compound	space group	system	theory	V/N [A^3/atom]
orthorhombic TaAlF₅	Immm, orthorhombic	-	PBE+D3(BJ)	14
rhombohedral Pt₂Cu₃	R3̄m, rhombohedral	-	PET-OMat-S (machine-learned potential)	14
hexagonal TaVN₂	P6̄m2, hexagonal	P-6m2 order with 33% unlike pairs	PBEsol	11
GaAlAsSb	Pmm2	-2% biaxial strain in the (001) plane	PBE	26